First-principles data

scalar-relativistic CCSD(T) gives an isolated pair of neutral V and Rh atoms (lowest electronic state found, relative to the separate atoms) (remark: not checked against measurements) an interaction energy (0.3 Å apart) of 6946.2 eV, an interaction energy (0.35 Å apart) of 4648.3 eV, an interaction energy (0.4 Å apart) of 3245.4 eV, an interaction energy (0.45 Å apart) of 2332.6 eV, an interaction energy (0.5 Å apart) of 1716.3 eV and an interaction energy (0.7 Å apart) of 534.2 eV.
r²SCAN+rVV10 gives a free-standing (100) film of 5 cation layers cut from non-polar orthorhombic (Pbcn) HfO2 (indexed on a 4.9 × 5.7 × 5.2 Å cell, bare) (remark: not checked against measurements) a mean cation Bader charge in cation layer 1 (counted from the surface, mean of both faces) of 2.54 e, a mean cation Bader charge in cation layer 2 (counted from the surface, mean of both faces) of 2.66 e and a mean cation Bader charge in cation layer 3 (counted from the surface, mean of both faces) of 2.67 e.
TASK on r²SCAN geometries gives silicon-doped R3m InGaZnO4 with a dopant concentration of 3.1×10²¹ cm⁻³ (25% of the gallium sites) (host crystal with unmixed Ga and Zn layers at its undoped r2SCAN lattice constants, regularly spaced neutral dopants, without spin-orbit effects) (remark: the same calculation in HSE06 missed its lab check; the Fermi level is uncertain) a Fermi level above the valence band edge of 4.410 eV and a rise of the absorption edge of 1.748 eV.
DFT (r2SCAN) gives an O atom (bonded to 3 In and 1 Zn; 2.95 Å from the defect) at interstitial H (charge -1; as H on metal; nearest metals In at 1.8 Å, Zn at 2.3 Å, Zn at 2.7 Å, Zn at 2.9 Å and Zn at 3.0 Å) in non-crystalline In-Zn oxide of metal composition In:Zn = 1:1 (remark: not checked against measurements; a learned potential made the glass; usually not the lowest form at this charge; includes a lasting rearrangement of the glass; without the cell's charged background, about 0.2 eV higher per unit of positive charge; with the core hole its sign may differ) an initial-state O 1s binding-energy shift (relative to its element's mean in the defect-free film) of -0.26 eV and an initial-state O 1s binding-energy shift (relative to the same atom without the defect) of 0.04 eV.
RPBE//rev-vdW-DF2 predicts that the reaction Ta(NH)Br5* → Ta(HBr)NBr4* on N-terminated ε-TaN(10-11) (remark: this method puts whole depositions too far uphill) has a reaction energy (each species adsorbed separately) of 0.68 eV.
rev-vdW-DF2 gives N substituting for one Mo atom at a depth of 4.6 Å in Mo(100) (N moves off-site on relaxation) a height of N above the clean surface's top atoms of -3.09 Å, a displacement of N from the lattice site of 1.51 Å, a distance from N to the nearest Mo of 2.07 Å, a Bader charge of N of -1.33 e and a largest displacement of a host atom of 0.42 Å.
r²SCAN+rVV10 gives the reaction O-H* + GaMe3 → O-GaMe2* + CH4 (first ligand exchange) on hydroxylated monoclinic ZrO2(-111), with 2.3 terminal OH, 2.3 bridging OH and 2.3 H2O per nm² (1.33 nm² cell) (remark: this method missed its lab check on barriers) a transition-state energy (relative to the separated reactants) of -0.38 eV and a reverse barrier (from the adsorbed products) of 1.96 eV.
r²SCAN-D4//ωB97X-D3(BJ) predicts that gaseous TaF3Cl (name: chlorotrifluorotantalum) (remark: not checked against measurements) has a vertical ionization energy of 8.58 eV, an adiabatic ionization energy of 7.40 eV, a vertical electron affinity of 0.85 eV, an adiabatic electron affinity of 1.69 eV and an anion vertical detachment energy of 2.39 eV.
RPBE//r²SCAN+rVV10 gives the removal of one surface atom as CuCl(g) on Cl-adsorbed Cu(111) (θ = 13.7 Cl/nm², initially adsorbate-free surface) (in-plane supercell area: 0.66 nm2) (remark: not checked against measurements; a rebuilt layer, which a real surface needn't reach; an upper bound) a removal energy (at the easiest site found, with any ligands taken from the surface) of 2.12 eV.
HSE06 ΔSCF on r²SCAN+rVV10 geometries gives an Al atom (in CH3AlCl; bonded to C and Cl, and to 3 O of the surface) of the adsorbed product of the step O-H* + AlMe2Cl → O-AlMeCl* + CH4 on hydroxylated α-Al2O3(0001) surface with 15.3 bridging OH groups per nm² (0.73 nm⁻² coverage) (remark: not checked against measurements; the product may have lower forms) a core-level Al 2p3/2 binding-energy shift (relative to Al bonded to 2 C and Cl in gaseous AlMe2Cl) of -2.70 eV.
harmonic transition-state theory on RPBE//rev-vdW-DF2 predicts that CCCC_ad → 2 C2_ad on Al/Co-terminated CoAl(110) has a log10 of the forward rate constant in s⁻¹ (200 °C) of -4.0, a log10 of the forward rate constant in s⁻¹ (300 °C) of -1.0 and a log10 of the forward rate constant in s⁻¹ (400 °C) of 1.1.
rev-vdW-DF2//r²SCAN+rVV10 predicts that the reaction C2H5* + H* → C2H6(g) (recombinative desorption) at two bonded surface atoms (Ga-C2H5 and N-H) on otherwise clean GaN(10-10) surface (1.32 nm² simulation cell) (remark: r2SCAN+rVV10 missed its lab check on barriers) has an activation barrier of 2.33 eV and a reverse barrier (from the adsorbed products) of 1.07 eV.
PBE0-D3(BJ)//ωB97X-D3(BJ) predicts that gas-phase Ru(CO)2⁺ production via e⁻ + Ru(CO)2(NH3) → Ru(CO)2⁺ + NH3 + 2e⁻ (remark: not checked against measurements) has a thermochemical threshold energy at 0 K of 8.87 eV.
CCSD(T)//PBE0-D3(BJ) gives the gas-phase reaction SiHMe(OEt)2 → SiMe(OEt)2 + H a bond dissociation enthalpy at 298 K of 402.2 kJ/mol.
hybrid DFT (HSE06) predicts that the oxygen vacancy after addition of 2 F in the near-interface region of Al2O3 (amorphous) on In2O3(001) (bixbyite) (2.4 Å inside the bixbyite In2O3 layer, measured from interface 1) (remark: one site in one model) has a net spin moment (charge state 0) of 0.00 μB.
PBEsol on rescaled r²SCAN geometries (VASP) gives Al on Ga's site at the extrinsic stacking fault on (111) in GaAs (space group F-43m) (charge 0) (remark: not checked against measurements) a segregation energy (on the site nearest the fault plane, negative if bound) of -0.013 eV.
transition-state theory on rev-vdW-DF2//r²SCAN+rVV10 predicts that the reaction SiMe3(NMe2) → SiMe3* + NMe2* (SiMe3(NMe2) = (dimethylamino)trimethylsilane) on amorphous Ta2O5 with 4.7 OH per nm² (1.27 nm² cell, gas at 10 Pa) (remark: this method missed its lab check on sticking probabilities; one patch of a glass that a learned potential made; the product can fall back, so it assumes a further step that takes 1 s; the slab has a lower form; with estimated vibrations) has a log10 of the net rate per site in s⁻¹, ignoring competing reactions (150 °C) of -1.9, a log10 of the net rate per site in s⁻¹, ignoring competing reactions (250 °C) of -4.3, a log10 of the net rate per site in s⁻¹, ignoring competing reactions (350 °C) of -5.9 and a log10 of the net rate per site in s⁻¹, ignoring competing reactions (450 °C) of -7.0.
r²SCAN with half a core hole gives an O atom (neighbours Ga at 1.86 Å (which has 4 O), In at 2.06 Å (5 O), In at 2.17 Å (3 O); 3.22 Å from the defect) at an O vacancy (charge 0; the missing O was bonded to 3 In; nearest metals In at 1.4 Å, In at 2.1 Å, In at 2.2 Å, In at 3.2 Å and In at 3.6 Å) in amorphous oxide with a metal composition of In:Ga:Zn = 10:1:1 (remark: such values missed their lab check; a learned potential made the glass) a shift of the onset of the O K-edge absorption (relative to the same atom without the defect) of -0.45 eV and a shift of the centroid of the O K-edge absorption (relative to the same atom without the defect) of -0.21 eV.
r²SCAN+rVV10 predicts that Al-doped m-HfO2 (P21/c), 6.25 cat% Al, with 1.56% compensating O vacancies (lattice-matched to the polar phase's (111) plane under +1% biaxial strain, own minimum-energy orientation, cation disorder from a single Hf30Al2O63 SQS) (remark: the monoclinic phase is strongly distorted) has a volume per cation site of 34.92 Å³ and a mean in-plane stress (positive if tensile) of 4.7 GPa.
r²SCAN ΔSCF on r²SCAN+rVV10 geometries predicts that a C atom (in C6H10; bonded to 2 C, and to Si of the surface) of reacted 3-hexyne (inserted into a surface Si-O bond) on surface of dried amorphous SiO2, with exposed Si atoms under strain and 1.4 free OH per square nanometre (0.69 nm⁻² coverage) (remark: its lab check passed, but had no case like this; one small patch, and a learned potential made the glass; the surface is metastable, as it has a lower form; other products may be lower) has a core-level C 1s binding energy (from the vacuum level of the adsorbate-free surface, calibrated to one measured line) of 289.28 eV.
DFT (r2SCAN) predicts that an O dangling bond (backed by one Si) with added H near the interface of SiO2 on Si(001) (4.0 Å into the amorphous SiO2 from interface 1) (remark: one site in one model; a lower structure may be missing; the same calculation in HSE06 missed its lab check) has a binding energy (positive if bound) relative to a free H atom (Fermi level at the VBM of Si) of 4.30 eV, a binding energy (positive if bound) relative to a free H atom (Fermi level at mid-gap of Si) of 3.92 eV and a binding energy (positive if bound) relative to a free H atom (Fermi level at the CBM of Si) of 3.54 eV.
DD-r²SCAN predicts that Hf on Si's site in beta-Si3N4 (space group P63/m) (in its lowest form at each charge) (remark: the supercell may bias an open shell's anisotropy; not checked against measurements) has a lowest principal value of the elastic dipole (positive if it expands the crystal) (charge -1, Fermi level at the valence band top) of 13.4 eV, a middle principal value of the elastic dipole (positive if it expands the crystal) (charge -1, Fermi level at the valence band top) of 26.5 eV and a highest principal value of the elastic dipole (positive if it expands the crystal) (charge -1, Fermi level at the valence band top) of 29.4 eV.
DFT (r2SCAN) predicts that Si on Al's site in a stack of amorphous Al2O3 between TiN(001) electrodes (3.0 Å from the electrode's outer plane at interface 1, at a site bonded to 4 O, 8.6×10¹³ per cm²) (remark: one site in one model; includes a wider rearrangement of the stack; not checked against measurements) has a formation energy at the electrode's Fermi level (against Si and fcc Al) of 2.49 eV.
r²SCAN ΔSCF predicts that an O atom (of a hydroxyl; neighbours In at 2.10 Å (which has 6 O), In at 2.13 Å (5 O); H at 0.977 Å; 0.98 Å from the defect) at an O vacancy holding two H (charge +2; as one H on metal and a hydroxyl; the missing O was bonded to 3 Zn; nearest metals Zn at 1.8 Å, Zn at 2.2 Å, Zn at 2.5 Å, Zn at 3.2 Å and In at 3.7 Å) in amorphous InGaZnO4 (cooled at 270 K/ps) (remark: a learned potential made the glass; without the cell's charged background, about 0.2 eV higher per unit of positive charge) has a core-level O 1s binding-energy shift (relative to its element's mean in the defect-free film) of 1.52 eV.